1. Pb2Se2VO8Cl in P2_1: DFT (PBEsol) (remark: doubtful) harmonic mean of the directional hole effective masses 5.362 m0
2. NbAlScLiO6 in Pm: DFT (PBEsol) (remark: doubtful) harmonic mean of the directional hole effective masses 4.891 m0
3. SnPbCs2Cl6 in P4/mmm: DFT (PBE) harmonic mean of the directional hole effective masses 0.161 m0
4. Zr3Ge3N8 in Imm2, +2% uniaxial strain along [001], other dimensions held: DFT (PBE) (remark: doubtful) harmonic mean of the directional hole effective masses 2.372 m0
5. BaAl2HfO6 in I-42m: DFT (PBEsol) harmonic mean of the directional hole effective masses 0.962 m0
6. SnSiC2 in R3m: BLYP harmonic mean of the directional hole effective masses 0.375 m0
7. SnSi3O8 in Cmmm, on the lattice of GeSi3O8: r2SCAN meta-GGA harmonic mean of the directional hole effective masses 1.287 m0
8. Ge9Si in R3m, -0.5% biaxial strain in the (0001) plane: DFT (PBEsol) (remark: doubtful: the gap is so narrow that the bands may be inverted) harmonic mean of the directional hole effective masses 0.039 m0
9. Ti2SrBaO6 in P4/mmm: SCAN (remark: doubtful) harmonic mean of the directional hole effective masses 1.196 m0
10. Hf2SSe3 in C2: LAK harmonic mean of the directional hole effective masses 2.100 m0
11. AlGaB2N4 in P3m1: DFT (PBEsol) harmonic mean of the directional hole effective masses 1.102 m0
12. BiNa2SbO6 in R3, +1% biaxial strain in the (0001) plane, other dimensions held: SCAN (remark: doubtful) harmonic mean of the directional hole effective masses 5.676 m0